Calculated properties

a Na$_{2}$CoGaO$_{4}$(010) slab (C2/m) (7.3 Å slab) was studied in HSE06 (remark: doubtful: the step to a band edge, which was taken from another method's bands, may not hold here), where its calculated smallest direct gap equals 2.626 eV.

ZrSnS$_{4}$ (P2/m) was studied in HSE06, where its calculated smallest direct gap equals 1.314 eV.